GaAl$_3$N$_4$ (Pm, monoclinic) by r²SCAN → electronic permittivity 4.47, lowest optical vibration at Γ 181 cm⁻¹, highest vibration at Γ, with the longitudinal shift 884 cm⁻¹, mean frequency of the polar vibrations 626 cm⁻¹
Zn$_2$Si$_2$AsP$_3$ (C2, monoclinic) by time-dependent r²SCAN → main peak of electron energy loss by TDDFT 17.5 eV
InTi$_3$Se$_6$ (Cm, monoclinic) by r²SCAN+rVV10, from the optical spectrum → plasma energy of the free electrons 2.18 eV
Zn3BeSe4 (I-42m) by r²SCAN → bulk modulus 69 GPa